Simulation summary

Within DD-PBE0 on HSE06 geometries, Al on Si's site next to interstitial Fe in diamond cubic Si (space group Fd-3m) (charge +1, spin 2, about Cs symmetry, nucleus: Si with 4 Si at 2.34 to 2.36 Å, 4.81 Å from the atom with the most spin, mean of 2 alike) (remark: the isotropic part lacks core polarization) is found to have an isotropic hyperfine interaction with the ²⁹Si nucleus of -2.75 MHz and a ²⁹Si anisotropic HFCC A_aniso (A∥ = A_iso + 2A_aniso) of -1.46 MHz.